DFT results

We ran B3LYP-D4/C-PCM with 12 explicit outer waters on the aqueous [Zn(C2H3O2)3(H2O)3]⁻ ion (octahedral, singlet, ligand bound by 3 carboxyl O; ligand, in any protonation state: acetate) and found that its average Zn–O(carboxyl) bond length is 2.129 Å, its mean Zn–O(water) bond distance is 2.141 Å, its number of H-bonds donated to outer-shell waters is 3 and its number of hydrogen bonds accepted from outer-sphere water molecules is 9.